Simulation summary

compound	space group	functional	result
NiAuTe	P4/nmm	MACE-MPA-0 (machine-learned potential)	Hill-averaged shear modulus G_H 12.56 GPa; isotropic Young's modulus in the Voigt–Reuss–Hill (VRH) scheme 35.64 GPa; C11 95.96 GPa; C12 57.52 GPa; C13 59.95 GPa; C33 117.2 GPa
AgCuZnSnTe4	I-4	MACE-MPA-0 (machine-learned potential)	Hill-averaged shear modulus G_H 13.90 GPa; isotropic Young's modulus in the Voigt–Reuss–Hill (VRH) scheme 37.36 GPa; C11 50.38 GPa; C12 35.09 GPa; C13 34.19 GPa; C33 51.68 GPa
Sn4SSe2Te	P2/m	GGA-PBEsol	Hill-averaged shear modulus G_H 30.84 GPa; isotropic Young's modulus in the Voigt–Reuss–Hill (VRH) scheme 77.88 GPa; Poisson's ratio (Hill) 0.263; polycrystalline longitudinal sound velocity 3.951 km s⁻¹; v_t (polycrystal) 2.242 km s⁻¹; Debye temperature (elastic) 248.0 K
CaMgC3	Pmn21	PET-OMat-S (machine-learned potential)	Hill-averaged shear modulus G_H 29.55 GPa; isotropic Young's modulus in the Voigt–Reuss–Hill (VRH) scheme 77.32 GPa; highest phonon frequency at q = 0 for the cell used in the calculation 1772 cm⁻¹; Poisson's ratio (Hill) 0.308; polycrystalline longitudinal sound velocity 6.883 km s⁻¹; v_t (polycrystal) 3.624 km s⁻¹
Cu2IrAg	Pmmm	MACE-MPA-0 (machine-learned potential)	Hill-averaged shear modulus G_H 42.81 GPa; isotropic Young's modulus in the Voigt–Reuss–Hill (VRH) scheme 115.7 GPa; Poisson's ratio (Hill) 0.351; polycrystalline longitudinal sound velocity 3.865 km s⁻¹; v_t (polycrystal) 1.849 km s⁻¹; Debye temperature (elastic) 255.9 K
LiAgAl2TeSe3	Cm	PET-OMat-S (machine-learned potential)	Hill-averaged shear modulus G_H 17.92 GPa; isotropic Young's modulus in the Voigt–Reuss–Hill (VRH) scheme 47.00 GPa; highest phonon frequency at q = 0 for the cell used in the calculation 383.9 cm⁻¹; ΔH_mix relative to LiAgAl2Se4 (I-42m) and LiAgAl2Te4 (I-42m) 8.339 meV atom⁻¹; Poisson's ratio (Hill) 0.312; polycrystalline longitudinal sound velocity 3.905 km s⁻¹
Ir5RhSi4	C2/m	MACE-MPA-0 (machine-learned potential)	Hill-averaged shear modulus G_H 97.29 GPa; isotropic Young's modulus in the Voigt–Reuss–Hill (VRH) scheme 257.7 GPa; highest phonon frequency at q = 0 for the cell used in the calculation 411.6 cm⁻¹; ΔH_mix relative to Ir3Si2 (P-3m1) and Rh3Si2 (P-3m1) -0.354 meV atom⁻¹; Poisson's ratio (Hill) 0.325; polycrystalline longitudinal sound velocity 5.247 km s⁻¹
MgGdCu2	Fm-3m	SevenNet-l3i5 (machine-learned potential)	Hill-averaged shear modulus G_H 23.82 GPa; isotropic Young's modulus in the Voigt–Reuss–Hill (VRH) scheme 63.92 GPa; C11 96.83 GPa; C12 52.67 GPa; C44 25.05 GPa; Poisson's ratio (Hill) 0.342
Na8Se3O	Pm-3m	PET-OMAD-S (machine-learned potential)	Hill-averaged shear modulus G_H 13.43 GPa; isotropic Young's modulus in the Voigt–Reuss–Hill (VRH) scheme 34.53 GPa; highest phonon frequency at q = 0 for the cell used in the calculation 249.3 cm⁻¹; Poisson's ratio (Hill) 0.285; polycrystalline longitudinal sound velocity 4.106 km s⁻¹; v_t (polycrystal) 2.250 km s⁻¹
TaZr3CN3	Pmm2	PET-OMat-S (machine-learned potential)	Hill-averaged shear modulus G_H 136.3 GPa; isotropic Young's modulus in the Voigt–Reuss–Hill (VRH) scheme 346.5 GPa; Poisson's ratio (Hill) 0.271; polycrystalline longitudinal sound velocity 7.005 km s⁻¹; v_t (polycrystal) 3.928 km s⁻¹; Debye temperature (elastic) 569.3 K
Ni2Sn3	P-3m1	MACE-MPA-0 (machine-learned potential)	Hill-averaged shear modulus G_H 9.70 GPa; isotropic Young's modulus in the Voigt–Reuss–Hill (VRH) scheme 27.98 GPa; C11 118.0 GPa; C12 76.79 GPa; C13 73.90 GPa; C33 77.87 GPa
Ag2HgGeS3Te	Cm	SevenNet-0 (machine-learned potential)	Hill-averaged shear modulus G_H 8.88 GPa; isotropic Young's modulus in the Voigt–Reuss–Hill (VRH) scheme 24.79 GPa; Poisson's ratio (Hill) 0.396; polycrystalline longitudinal sound velocity 3.013 km s⁻¹; v_t (polycrystal) 1.250 km s⁻¹; Debye temperature (elastic) 142.1 K
CsInS2	I-4m2	GGA-PBEsol	Hill-averaged shear modulus G_H 18.99 GPa; isotropic Young's modulus in the Voigt–Reuss–Hill (VRH) scheme 48.19 GPa; C11 76.60 GPa; C12 8.41 GPa; C13 21.72 GPa
MgSnF6	P312	GGA-PBEsol	Hill-averaged shear modulus G_H 32.58 GPa; isotropic Young's modulus in the Voigt–Reuss–Hill (VRH) scheme 79.22 GPa; C11 70.87 GPa; C12 24.25 GPa; C13 33.18 GPa
CdSb2S4	C2/m	PET-OMat-S+D3(BJ) (machine-learned potential)	Hill-averaged shear modulus G_H 14.68 GPa; isotropic Young's modulus in the Voigt–Reuss–Hill (VRH) scheme 37.59 GPa; highest phonon frequency at q = 0 for the cell used in the calculation 312.1 cm⁻¹; Poisson's ratio (Hill) 0.280
YSc5Al4	P4/mmm	GGA-PBEsol	Hill-averaged shear modulus G_H 38.42 GPa; isotropic Young's modulus in the Voigt–Reuss–Hill (VRH) scheme 97.42 GPa; C11 89.93 GPa; C12 58.72 GPa; C13 61.59 GPa; C33 85.81 GPa